| Crystal | Symmetry | System | Theory | Remark | Result |
|---|---|---|---|---|---|
| HfZr2O6 | P-3m1 | under 2 GPa pressure | PBE | - | electron effective mass 0.93 mₑ |
| SrFePO5 | C2 | - | PBE+U | - | unit-cell parameter a 12.55 Å; unit-cell parameter b 7.272 Å; c 7.398 Å; ∠(a, c) of the conventional cell 90.30 ° |
| CoVSe4 | Cmmm | - | AM05 | - | cell volume per atom 18.6 Å³ per atom |
| CuAgBr2 | R3m | - | PBE | - | electron effective mass 0.14 mₑ |
| B2 SnSb | - | - | r2SCAN | - | E_form 0.28 eV per atom |
| ordered Ga0.25Al0.75N | Pm | -2% equibiaxial strain in (010) | r2SCAN | - | cell volume per atom 10.4 Å³ per atom |
| Cd2SnO4 | Fd-3m | - | r2SCAN | doubtful: it includes the strain energy of another functional's geometry | E_form -1.45 eV per atom |
| hexagonal La2O2S | P-3m1 | - | revPBE+D3(BJ) | - | calculated lowest direct band-gap energy E_dir 3.308 eV |
| Sr2TiMoTe6 | P-3m1 | - | r2SCAN | - | DOS within ~0.2 eV of E_F 0.644 states/eV per atom |
| Co4AlSi | P-6m2 | - | SevenNet-0 (machine-learned potential) | - | Hill shear modulus 61.19 GPa; E_Hill 165.7 GPa; c11 290.1 GPa; c12 170.2 GPa; c13 92.58 GPa; c33 410.6 GPa |
| SbFeO3 | R3m | - | PBE | - | E_form -1.24 eV per atom |
| FeNiBP | Pm | under 4 GPa pressure | PBEsol | - | calculated band gap E_g 0.00 eV |